First-principles data

With DFT (LDA), we obtain for a 2D sheet of Nb1 S6 W2 (uniaxially strained by +2.4% along a shortest lattice vector, transverse dimensions unchanged) a mean distance to the nearest neighbour of 2.389 Å, a height between the outermost atoms of 3.079 Å, a shortest distance from Nb to its first shell of neighbours of 2.431 Å and a longest distance from Nb to its first shell of neighbours of 2.446 Å.
With DFT-r2SCAN, we obtain for TaNb4VN6 in P-6 (+2% uniaxial strain along [1-100], other dimensions held) a mean distance to the nearest neighbour of 2.082 Å, a shortest distance from Nb to its first shell of neighbours of 2.041 Å and a longest distance from Nb to its first shell of neighbours of 2.166 Å.
With DFT-PBEsol, we obtain for orthorhombic ordered CaMg$_{1.75}$Zn$_{0.25}$ in Amm2, no. 38 (under biaxial strain of +2% in the (001) plane, other dimensions fixed) a mean distance to the nearest neighbour of 3.167 Å, a shortest distance from Zn to its first shell of neighbours of 2.960 Å and a longest distance from Zn to its first shell of neighbours of 3.629 Å.
Calculations on fcc gold with DFT-PBEsol (remark: doubtful) yield a mean distance to the nearest neighbour of 2.901 Å and a mean distance from the Au site to its 12 nearest neighbours of 2.901 Å.
Calculations on MgCdZn2Se4 in Pm (on the lattice of MgCdZn2S4) with DFT-PBE yield a mean distance to the nearest neighbour of 2.402 Å and a mean distance from the Se site to its 4 nearest neighbours of 2.439 Å.
Calculations on orthorhombic Bi2 Co3 In2 Pd3 in Pmm2, no. 25 (using the Co$_{3}$Ag$_{3}$In$_{2}$Bi$_{2}$ cell parameters) with DFT-PBEsol yield a mean distance to the nearest neighbour of 2.562 Å and a mean distance from the Pd site to its 11 nearest neighbours of 2.913 Å.
With PBE+D3(BJ), we obtain for trigonal ordered TiS$_{0.5}$Se$_{1.5}$ in P3m1, no. 156 (using the Mo$_{2}$SSe$_{3}$ cell parameters) a mean distance to the nearest neighbour of 2.476 Å and a mean distance from the Ti site to its 6 nearest neighbours of 2.491 Å.
With DFT-PBEsol, we obtain for BaFe2P2 in I4/mmm (-3% biaxial strain in the (100) plane, other dimensions held) a mean distance to the nearest neighbour of 2.368 Å, a shortest distance from Fe to its first shell of neighbours of 2.156 Å and a longest distance from Fe to its first shell of neighbours of 2.180 Å.
Calculations on trigonal ordered Cd$_{0.5}$Zn$_{0.5}$Se$_{0.5}$Te$_{0.5}$ in P3m1, no. 156 (under biaxial strain of +3% in the (10$\bar{1}$0) plane, other dimensions fixed) with DFT-PBE yield a mean distance to the nearest neighbour of 2.627 Å, a shortest distance from Te to its first shell of neighbours of 2.708 Å and a longest distance from Te to its first shell of neighbours of 2.928 Å.
Calculations on a 2D sheet of Hf3 Se4 Sn1 Te4 with DFT-PBE yield a mean distance to the nearest neighbour of 2.753 Å, a height between the outermost atoms of 3.396 Å, a lattice constant a of 7.871 Å and a mean distance from the Sn site to its 6 nearest neighbours of 2.893 Å.
Calculations on tetragonal Ca3 O4 Zn1 in P4/mmm, no. 123 (using the Ca$_{3}$CdO$_{4}$ cell parameters) with DFT-PBEsol yield a mean distance to the nearest neighbour of 2.247 Å and a mean distance from the Zn site to its 6 nearest neighbours of 2.316 Å.
With rev-vdW-DF2, we obtain for trigonal Hf2 Pt1 S10 Sn2 in P3m1, no. 156 (using the Hf$_{2}$Sn$_{2}$PtSe$_{10}$ cell parameters) a mean distance to the nearest neighbour of 2.576 Å and a mean distance from the S site to its 3 nearest neighbours of 2.576 Å.